{"compound": "triclinic Ca2B2O5 (dicalcium diborate)", "space_group": "P-1, #2", "method": "r²SCAN", "shear modulus [GPa]": 39, "Young's modulus [GPa]": 103}
{"compound": "tetragonal ZrTa2N", "space_group": "P4/nmm, #129", "method": "r²SCAN", "shear modulus [GPa]": 82, "Young's modulus [GPa]": 219}
{"compound": "trigonal Ti2HgO", "space_group": "P-3m1, #164", "method": "r²SCAN", "shear modulus [GPa]": 55, "Young's modulus [GPa]": 147}
{"compound": "orthorhombic Ba4CaLaFe6O16", "space_group": "Pmmm, #47", "method": "r2SCAN+U", "shear modulus [GPa]": 73, "Young's modulus [GPa]": 187}